First-principles data

Ge₂H₁₂B₂N₂ in P2₁/c, at p = 4 GPa / LAK / electron effective mass: 0.56 m_0
beta-tellurium dioxide, at p = 8 GPa / vdW-DF2 / electron effective mass: 0.55 m_0